Computed values

amorphous SiO$_2$ with 4.1 OH per 100 Å² of surface, reaction C2H5O* + H* → EtOH at a full inhibitor layer of ethanol (bound by EtOH + OH* → C2H5O* + H2O; 3.4 per nm²), slab cell with a surface area of 1.45 nm² | optB88-vdW//r2SCAN+rVV10 (remark: r2SCAN+rVV10 missed its lab check on layers' densities and losses; a lower path may exist; one patch of a glass that a learned potential made; the products lie above the transition state; the slab has a lower form) | activation barrier: 1.58 eV
Si(111), with one H on each top Si atom, etch step (*Si)GeBr3 → *SiBr + GeBr2(g) (GeBr2 leaving), 1.15 nm² cell | RPBE//r2SCAN+rVV10 (remark: r2SCAN+rVV10 missed its lab check on barriers) | activation barrier: 0.91 eV | reverse barrier (from the adsorbed products): 0.99 eV